DFT results

DD-PBE0 on HSE06 geometries gives O on As's site next to Se on As's site in zinc-blende GaAs (F-43m) (charge +1, spin 1/2, about Cs symmetry, nucleus: As with 4 Ga at 2.43 to 2.46 Å, 6.32 Å from the atom with the most spin) (remark: this charge is never the stable one; the isotropic part lacks core polarization) an A_iso(⁷⁵As) of 15.8 MHz and an axial component T of the As-75 hyperfine tensor (A∥ = a_iso + 2T) of 4.88 MHz.